Calculations on the band of the antisymmetric N-H stretch of weakly hydrogen-bonded NH2 bonded to Hf and Si (one mode per cell) at the reacting site after the step N-H* + HfCl4 → N-HfCl3* + HCl on β-Si₃N₄(0001) surface terminated with 6.0 NH₂ and 6.0 NH per nm² (1.5 nm² surface cell) with r2SCAN+rVV10 (remark: such values missed their lab check in r2SCAN+rVV10; the product may have lower forms; rough for a hydrogen-bonded group) yield a 0→1 transition wavenumber (Morse oscillator estimate) of 3397 cm-1.
Calculations on the band of the O-H stretch of weakly hydrogen-bonded OH bonded to two Zn (the higher in wavenumber of 2 such; one mode per cell) at the reacting site before the step O-MoO2Cl* + H2O → O-MoO2(OH)* + HCl (earlier: MoO2Cl2 binds at O-H and loses Cl as HCl) on amorphous InGaZnO₄ with a surface OH density of 6.9 nm⁻² (1.2 nm² surface cell) with r2SCAN+rVV10 (remark: such values missed their lab check in r2SCAN+rVV10; one small patch, and a learned potential made the glass; rough for a hydrogen-bonded group) yield a 0→1 transition wavenumber (Morse oscillator estimate) of 3530 cm-1.
Calculations on the band of the O-H stretch of hydrogen-bonded OH bonded to Hf and Si (one mode per cell) at the reacting site before the step O-HfCl3* + H2 → O-HfHCl2* + HCl (earlier: HfCl4 binds at O-H and loses Cl as HCl) on α-cristobalite SiO2(101) with 4.9 single silanols per nm² (1.6 nm² cell) with r2SCAN+rVV10 (remark: such values missed their lab check in r2SCAN+rVV10; rough for a hydrogen-bonded group) yield a 0→1 transition wavenumber (Morse oscillator estimate) of 3326 cm-1.